{"formula": "orthorhombic Ca2O4Pt", "sg": "Cmmm", "xc": "GW (G₀W₀@r2SCAN)", "theoretical largest spacing between adjacent energy levels near the Fermi level [eV]": 3.341, "theoretical gap between the highest occupied and lowest unoccupied levels [eV]": 3.341}